{"formula": "KLaGe2O6", "sg": "Imm2", "xc": "DFT-HSE06", "formation energy [eV/atom]": -2.12}
{"formula": "Br6CdSi", "sg": "R-3", "xc": "DFT-PBEsol", "formation energy [eV/atom]": -0.77}
{"formula": "Cl5CoCs2F", "sg": "I4mm", "xc": "DFT-PBEsol", "formation energy [eV/atom]": -1.44}
{"formula": "MgIrZn", "sg": "I4mm", "xc": "DFT (LDA)", "formation energy [eV/atom]": -0.29}
{"formula": "AsP2Ta2Zr", "sg": "Amm2", "xc": "DFT-PBEsol", "formation energy [eV/atom]": -0.95}
{"formula": "Mg3Pd3Zn2", "sg": "Immm", "xc": "DFT-PBEsol", "formation energy [eV/atom]": -0.56}
{"formula": "Cd4SnTe5", "sg": "I4/mmm", "xc": "DFT-HSE06", "formation energy [eV/atom]": -0.37}
{"formula": "CHf2Mg", "sg": "P63/mmc", "xc": "AM05+SOC", "remark": "doubtful: it includes the strain energy of another functional's geometry", "formation energy [eV/atom]": -0.50}